Computed values

Q: What does RPBE give for ZnO (P6_3mc) (wurtzite, [0001] tension at a fixed hydrostatic pressure of 4 GPa, other stress components relaxed, stress and strain relative to the hydrostatic state) (remark: not checked against measurements)?
A: The ideal tensile strength (first peak of the true stress) is 23.4 GPa and the engineering tensile strain at the peak stress is 15.9 %.

Task: estimate the DD-PBE0 on HSE06 geometries result for a nearest-neighbor Sc_{Hf}–N_{O} pair in ordered Hf0.5Zr0.5O2 (Pc) (polar orthorhombic phase, Hf and Zr in alternate (001) planes, charge +3, spin 1/2, on the O site with 2 Hf and 1 Zr at a mean 2.11 Å, about C1 symmetry, nucleus: Zr with 7 O at 2.09 to 2.31 Å, 3.06 Å from the atom with the most spin) (remark: the isotropic part is numerically unsure by about 3 MHz; the isotropic part lacks core polarization).
Answer: isotropic ⁹¹Zr hyperfine coupling a -19.3 MHz

Task: estimate the HSE06 ΔSCF on r2SCAN+rVV10 geometries result for a Si atom (in a molecule with no bond to the surface; bonded to 3 H and N; one of 3 alike) of intact adsorbed trisilylamine on OH-terminated amorphous Al2O3 (7.2 OH nm⁻²) (surface coverage 0.90 nm⁻²) (remark: not checked against measurements; one small patch, and a learned potential made the glass; the surface is metastable, as it has a lower form).
Answer: core-level Si 2p3/2 binding-energy shift (relative to Si bonded to 3 H and N in gaseous SiH3(NSi2H6)) -1.29 eV

Q: What does r2SCAN+rVV10 give for the band of the antisymmetric C-H stretch of CH3 bonded to Al (2 modes per cell) at the reacting site before the step AlMe2* → AlMe* + Me* (earlier: AlMe3 monomer dissociates at its bond to Me) on adsorbate-free Ru(0001) (in-plane cell area of 1.0 nm²) (remark: not checked against measurements; one Me had left the Al atom beforehand, which the equation doesn't show; other bonds also changed, which the equation doesn't show)?
A: The infrared intensity (per cell, field normal to the surface) is 0.0 km/mol.

Task: estimate the DFT-HSE06 result for vanadium replacing Al in ordered Ga0.5Al0.5Sb (P-4m2) (chemically ordered alloy) (remark: spin-orbit coupling matters here, and is left out; less sure for a partly filled d or f shell; this method missed its lab check).
Answer: transition level above valence band (0/-1) 0.74 eV and transition level below conduction band (0/-1) 0.35 eV

Q: What does PBEsol on r2SCAN geometries give for an extra In atom in amorphous Zn2SiO4 (Fermi level at mid-gap) (remark: not checked against measurements; a learned potential made the glass)?
A: The most stable charge state is 3 e.

Task: estimate the r2SCAN with a full core hole result for an O atom (neighbours Ga at 1.87 Å (which has 4 O), Ga at 1.89 Å (4 O), Ga at 2.15 Å (5 O)) in Ga-Zn-O in the amorphous phase (Ga:Zn at. ratio 2:1) (pristine, quenched model 5, 1 eV broadening, energies calibrated against the measured ZnO peak) (remark: not checked against measurements; a learned potential made the glass).
Answer: peak cross-section of the O K-edge absorption (1st of 2 peaks) 1.23 Mb and peak cross-section of the O K-edge absorption (2nd of 2 peaks) 0.92 Mb

Task: estimate the HSE06 on r2SCAN geometries result for an In atom (bonded to 5 O; 3.78 Å from the defect) at interstitial H (charge +1; as a hydroxyl; nearest metals Zn at 2.4 Å, Ga at 2.5 Å, In at 2.7 Å, Zn at 2.8 Å and Zn at 2.9 Å) in amorphous InGaZnO_x (In/Ga/Zn molar ratio 1/2/1) (remark: such values missed their lab check, which had only other elements; a learned potential made the glass).
Answer: quadrupole coupling C_Q of ¹¹⁵In 311 MHz

Q: What does LAK on r2SCAN geometries give for an In atom (bonded to 6 O; to 5 O without the defect; 3.45 Å from the defect) at interstitial H (charge -1; as a hydroxyl; nearest metals Ga at 2.4 Å, In at 2.5 Å, In at 2.7 Å, In at 2.9 Å and In at 3.0 Å) in amorphous In-Ga oxide (In:Ga = 2:1) (remark: such values missed their lab check, which had only other elements; a learned potential made the glass; the structure isn't a minimum in HSE06; it may ionize in a larger cell; metals trap two of the electrons, and in HSE06 such forms are almost never as stable as charge +1)?
A: The quadrupole coupling C_Q of ¹¹⁵In is -405 MHz.

Task: estimate the r2SCAN with semicore states result for an O atom (bonded to 3 In and 1 Ga at 2.04 to 2.22 Å) in In-Ga-O in the amorphous phase (In:Ga at. ratio 3:1) (pristine, quenched model 5) (remark: such values missed their lab check; a learned potential made the glass).
Answer: quadrupole coupling C_Q of ¹⁷O 2.67 MHz

Q: What does r2SCAN+rVV10//rev-vdW-DF2 give for gaseous HgI2 in the saturated vapor over solid HgI2 (sheet structure in P42/nmc, primitive cell of 8 formula units) (remark: the same calculation in rev-vdW-DF2 missed its lab check on differences between like compounds; melting and decomposition are ignored)?
A: The mole fraction (at the temperature where the vapor pressure is 1 Torr) is 1.

Task: estimate the RPBE on r2SCAN geometries result for an Rh atom inserted into amorphous W2N (initially placed in the largest voids and relaxed, averaged over sites) (remark: not checked against measurements; a learned potential made the glass; the glass settled further at some sites; an estimate, as the glass settled further at some sites).
Answer: solution energy (against bulk Rh) 0.07 eV

Q: What does DFT-PBEsol give for the band of the Si-H stretch of SiH bonded to B, two Si and Sn (one mode per cell) at the reacting site after the step BH3(g) → BH2* + H* (at the two atoms of one dimer (bare Si and bare Sn)) on Si(001)-2×1 surface without adsorbates (in-plane cell area of 2.4 nm²) (remark: the product may have lower forms)?
A: The mean length of the stretching bonds is 1.522 Å.

Q: What does DFT-HSE06 give for Se on O's site in monoclinic ZrO2 (P21/c) (on the O site with 4 Zr neighbours at a mean 2.21 Å, net spin 0 μB at charge +6 and 1 μB at charge +5, in a metastable form at charge +6) (remark: it has rearranged away from the named sites; one charge is never the lowest (negative U); an unsure charge correction; the carrier changes its orbital on the way; one vibration describes it poorly; the host also self-traps holes; such barriers missed their lab check, and real ones can be far lower)?
A: The classical capture barrier from the configuration-coordinate curves (hole capture at charge +5) is 0.35 eV and the Marcus capture barrier (hole capture at charge +5) is 0.25 eV.

Task: estimate the r2SCAN+rVV10 result for a wurtzite Al0.67Sc0.33N(0001) capacitor with short-circuited Mo(110) electrodes (8 cation planes thick, ordered alloy with zigzag chains of the rarer cation, bcc Mo strained to fit the film, single domain, with Ti in place of the metal of the electrode's first plane at its top interface, polarized toward the top interface) (remark: not checked against measurements; an interface reacted).
Answer: shift of the top interface's electron barrier from the unmodified interface's -0.57 eV

Task: estimate the rev-vdW-DF2 result for CH2CC adsorbed on Hf/N-terminated HfN(100).
Answer: shortest bond from adsorbate C to surface Hf 2.25 Å, longest C-C bond length within the adsorbate 1.40 Å and C-H bond length within the adsorbate 1.10 Å

Task: estimate the harmonic transition-state theory on r2SCAN+rVV10//rev-vdW-DF2 result for SiH4* → SiH3* + H* on a RuSi(110) slab (CsCl type, Ru/Si-terminated) with a preadsorbed O coverage of 13.4 nm⁻² (in-plane cell area 0.97 nm²) (remark: the same calculation in rev-vdW-DF2 missed its lab check on clean surfaces' barriers; the layer has a lower arrangement that the search missed; the surface itself rearranges; counts from the reactant's rearranged layer; the top may be too high, as its layer is in a higher form than the reactant's; may include a further rebuilding of the surface; DFT didn't follow the whole path; an earlier saddle may be higher).
Answer: log10 of the reaction probability per collision from the gas (300 °C, if the layer doesn't block it) -3.9

Q: What does rev-vdW-DF2 give for the band of the antisymmetric Si-C stretch of CH3 bonded to Si (mixed with the rock of CH3 bonded to Si; one mode per cell) at the reacting site after the step S-H* + SiMe3(NMe2) → S-SiMe3* + HNMe2 on ZnS(110) (B3 structure) with a partially dissociated H2S layer (1:1 with surface Zn, one-third present as SH + H) (in-plane cell area of 1.2 nm²) (remark: the product may have lower forms)?
A: The harmonic wavenumber is 690 cm-1.

Q: What does RPBE at r2SCAN's lattice give for a nearest-neighbor H_{i}–La_{Hf} pair in ferroelectric orthorhombic HfO2 (charge 0, C1 symmetry, local vibrational mode: the 2nd highest of 2, a bend or wag of H across its bond to O)?
A: The harmonic wavenumber is 924 cm-1.

Q: What does B2GP-PLYP-D3(BJ)//ωB97X-D3(BJ) give for the gas-phase dissociative ionization e⁻ + MoO2Cl2(thf) → MoOCl2(thf) + O⁺ + 2 e⁻ (thf: tetrahydrofuran) (remark: not checked against measurements; a ground state's spin is unsure)?
A: The thermochemical threshold energy at 0 K is 19.62 eV.

Task: estimate the r2SCAN ΔSCF on HSE06 geometries result for a Si atom (bonded to 4 N at 1.70 to 1.89 Å; 2.8 Å from the defect's centre; 2.2 Å into the amorphous Si3N4 from the interface at the Ga face (0001) of GaN) at an N dangling bond (backed by two Si) (charge 0; spin moment 1 μB; 3.3 Å into the amorphous Si3N4 from the interface at the Ga face (0001) of GaN) in a stack of Si3N4/GaN stack with interfaces on the polar GaN faces (remark: atoms' shifts narrowly missed their lab check; one small model of the interface; the mean of any spin-split line; the frozen core made Si's shifts 12% too large in test molecules).
Answer: core-level Si 2p binding-energy shift (relative to the same atom without the defect) -0.01 eV

Task: estimate the DFT-r2SCAN result for decohesion at a (100) layer of ruthenium atoms substituting for titanium in TiN (Fm-3m) (areal density of Ru 2.79 per nm² (1 every 4 planar primitive cells), neutral cell, cleaved between layers 2.12 Å apart with Ti and N outermost on each face, Ru on the surface after separation and relaxation) (remark: may depend on the slab's thickness).
Answer: work function (of the face with Ru) 3.24 eV

Task: estimate the RPBE result for an individual Au atom on an uncovered TaC(100) substrate (remark: the same calculation in r2SCAN+rVV10 missed its lab check on barriers).
Answer: hopping diffusion barrier in the easiest direction 0.087 eV

Task: estimate the HISS result for interstitial O near the a-SiO2/a-InGaZnO4 interface (model 2) (d = 0.4 Å into a-SiO2 from interface 2, configuration 2 O at q = +2 and 1 Si + 2 Zn at q = -2, EF − EV(a-InGaZnO4) = 0, O2-molecule chemical potential) (remark: one site in one model; includes a wider rearrangement of the stack; not checked against measurements).
Answer: formation energy (charge -1) 3.38 eV